Computed values

DFT-r2SCAN gives an O atom (bonded to 2 In and 1 Zn; to 3 In and 1 Zn without the defect; 1.92 Å from the defect) at an O vacancy (charge +2; the missing O was bonded to 3 In and 1 Zn; nearest metals In at 2.1 Å, In at 2.4 Å, Zn at 2.5 Å, In at 2.8 Å and Zn at 3.1 Å) in In-Ga-Zn oxide (amorphous, 2:1:1 metal atomic ratio) (remark: not checked against measurements; a learned potential made the glass; includes a lasting rearrangement of the glass; without the cell's charged background, about 0.2 eV higher per unit of positive charge; with the core hole its sign may differ) an initial-state O 1s binding-energy shift (relative to its element's mean in the defect-free film) of 0.00 eV and an initial-state O 1s binding-energy shift (relative to the same atom without the defect) of -0.19 eV.